formula & symmetry & case & theory & result \\
\hline
hexagonal La5Ge3P & P63/mcm, No. 193 & - & r2SCAN+rVV10 & heat of formation -1.1 eV atom⁻¹ \\
orthorhombic intermetallic BaPb & Cmcm, No. 63 & - & PBEsol with the coupling to phonons, with spin-orbit coupling & Sommerfeld coefficient with SOC 2.21 mJ/(mol K²) \\
trigonal Ca2ThS3 (calcium thorium sulfide) & P-3m1, No. 164 & wavelength: 633, thickness: 200 & PBEsol & colour coordinate b* -8; C* 10; flat-surface solar absorptance 60 %; daylight transmittance at a film thickness of 200 nm 5 %; hyperbolic bandwidth 0.71 eV; difference in %R between polarizations (λ = 633 nm) 36 points \\
rhombohedral Sr2H2(BH4)I & R3m, No. 160 & - & r2SCAN & heat of formation -0.7 eV atom⁻¹ \\
monoclinic Lu2(CN2)3 (lutetium carbodiimide) & C2/m, No. 12 & - & rev-vdW-DF2 & theoretical density 4.64 g/cm³ \\
tetragonal Cs2OsWO8 (cesium osmium tungsten oxide) & I-42m, No. 121 & gap: HSE06, wavelength: 589, thickness: 500 & an independent-particle absorption spectrum (r2SCAN, shifted to HSE06's gap) & calculated absorption onset relative to the band gap 0.01 eV; polarization anisotropy of the absorption onset 0.01 eV \\
TlPd3O4 & Fm-3m & - & r2SCAN & high-frequency dielectric constant ε∞ 10.69; lowest optical phonon frequency 23 cm⁻¹; highest optical phonon frequency for q → 0 including the nonanalytic term 626 cm⁻¹ \\
rhombohedral As2Se3 (diarsenic triselenide) & R-3m, No. 166 & temperature: 600, doping: 20 & r2SCAN & dual-sign Seebeck coefficient at 600 K 0 uV/K; PF(best axis)/PF(polycrystal) for electron doping 1.14 \\